{"compound": "β-phase Si₃N₄(0001), clean and reconstructed", "system": "one impact of a neutral 5 eV H atom, at normal incidence, aim 0.1 Å from the highest Si, passing 0.10 Å from Si 0.6 Å beneath the top and 1.66 Å from N at the top, slab at T = 0 K", "method": "r2SCAN molecular dynamics", "remark": "one trajectory, not a mean", "greatest depth of the H (below the host's highest atom, negative above it) [Å]": -0.40, "closest approach of the projectile to any N atom [Å]": 1.73, "closest approach of the projectile to any Si atom [Å]": 1.02, "greatest recoil energy of any of the slab's Si atoms [eV]": 0.39, "greatest recoil energy of any of the slab's N atoms [eV]": 0.09}